crystal  symmetry  case  method  remark  result
tetragonal Sc4TiIr5(101) slab  P4/mmm, #123  12.2 Å film  HSE  -  theoretical electronic band gap 0.00 eV
cubic Mn3Co  Fm-3m, #225  -  PET-OMat-S (machine-learned potential)  without LO-TO splitting  highest phonon wavenumber at q = 0 (without LO–TO splitting) 244 cm^-1
trigonal Nb6FeSn2  P31m, #157  -  SOGGA  -  DOS near E_F (about ±0.4 eV) 0.797 states/eV per atom
hexagonal YNi2Ga  P63/mmc, #194  -  GGA-PBEsol  -  minimum optical phonon frequency ω_min at the Γ point (imaginary modes negative) 79.12 cm^-1